First-principles data

rhombohedral C<sub>6</sub>H<sub>9</sub>AsO<sub>6</sub> (R3c) / r2SCAN+rVV10 / lattice energy U<sub>L</sub> 119.9 kJ mol⁻¹
hexagonal C<sub>6</sub>O<sub>3</sub>N<sub>6</sub> (P6<sub>3</sub>/m) / r2SCAN+rVV10 / lattice energy U<sub>L</sub> 101.8 kJ mol⁻¹
monoclinic P<sub>4</sub>S<sub>6</sub> (P2<sub>1</sub>/c) / r2SCAN+rVV10 / lattice energy U<sub>L</sub> 123.3 kJ mol⁻¹